one N atom replacing one O atom in a-InGaZnO4 at a reduced density of 5.53 g/cm³ (at an O site originally bonded to Ga at 1.81 Å, Ga at 1.90 Å, In at 2.14 Å, Fermi level at the conduction band minimum, against ½N2 and ½O2) was studied in DD-PBE0 (remark: a learned potential made the glass; not checked against measurements, and a related check on crystals missed; one site in one model), where its formation energy (charge +1) equals 6.51 eV and its formation energy (charge -1) equals 3.64 eV.
MoO(OH)* on Mo(321) was studied in r²SCAN+rVV10//rev-vdW-DF2 (remark: the same calculation in rev-vdW-DF2 missed its lab check), where its formation energy (against Mo(s), H2O(g) and H2(g)) equals -3.00 eV.
the cyclo-C(CH2CH3)CH2CH2CHCH adsorption structure on Ru(10-15) was studied in RPBE//rev-vdW-DF2 (remark: the same calculation in rev-vdW-DF2 missed its lab check), where its formation energy (against CH4(g) and H2(g)) equals 6.40 eV.
CCCHO* on Rh(211) was studied in RPBE//rev-vdW-DF2 (remark: the same calculation in rev-vdW-DF2 missed its lab check), where its formation energy (against CH4(g), H2O(g) and H2(g)) equals 5.06 eV.